Ba2Au4Ge3As [P-4m2, no. 115] by r2SCAN → width of hyperbolic range 0.00 eV, mean interband ε2 from 800 to 2500 nm 35
Mg6In2Al [P-62m] by r2SCAN → elastic constant (C11) 83.9 GPa, elastic constant (C12) 34.7 GPa, elastic constant (C13) 33.5 GPa, elastic constant (C33) 64.1 GPa, elastic constant (C44) 18.4 GPa